Calculations on Ag2ZnSiO4 in #12 with PBEsol yield a mean electron effective mass of 0.38 m_e.
Calculations on SnC2N2O2 in #2 with LAK yield a mean electron effective mass of 0.97 m_e.